compound, symmetry, case, theory, result
Be3ZnS2Se2, Cmm2, "As substituting for S, 1 in 8", HSE06, calculated largest eigenvalue gap in the neighborhood of the Fermi level 1.789 eV; calculated electronic gap between occupied and empty levels 0.821 eV; M_tot per cell 1 Bohr magnetons; maximum local spin moment 0.269 Bohr magnetons
ordered Mg0.25Zn0.75Se0.75Te0.25, "R3m, No. 160", -, DD-RSH-CAM, calculated largest eigenvalue gap in the neighborhood of the Fermi level 2.154 eV; calculated electronic gap between occupied and empty levels 2.154 eV
ordered Ga0.125Al0.875Sb, "P3m1, No. 156", "In dopant on an Al site (InAl) (site 3 of 7), substituted fraction x = 1/21", HSE06, calculated largest eigenvalue gap in the neighborhood of the Fermi level 1.154 eV; calculated electronic gap between occupied and empty levels 1.154 eV
zircon-type ScAsO4, -, "Si dopant on an As site (SiAs), 25% Si substitution", HSE06, calculated largest eigenvalue gap in the neighborhood of the Fermi level 4.716 eV; calculated electronic gap between occupied and empty levels 0.827 eV; M_tot per cell 1 Bohr magnetons; maximum local spin moment 0.216 Bohr magnetons
K2Hg2SO3Cl4, "P2_1/m, No. 11", "neutral O vacancy defect (VO) (2-fold site), calculated in a cell of 24 atoms", SCAN+rVV10, calculated largest eigenvalue gap in the neighborhood of the Fermi level 1.791 eV; calculated electronic gap between occupied and empty levels 1.791 eV
MgCd5S4Te2, Cm, -, M06-2X, calculated largest eigenvalue gap in the neighborhood of the Fermi level 4.045 eV; calculated electronic gap between occupied and empty levels 4.045 eV
ordered In0.5Ga0.5AlO3, "R-3, No. 148", -, HSE06, calculated largest eigenvalue gap in the neighborhood of the Fermi level 5.004 eV; calculated electronic gap between occupied and empty levels 5.004 eV
Ga4Al3As7, "Imm2, No. 44", "P dopant on an As site (PAs) (site 4 of 7), substituted fraction x = 1/14", r²SCAN, calculated largest eigenvalue gap in the neighborhood of the Fermi level 1.565 eV; calculated electronic gap between occupied and empty levels 1.565 eV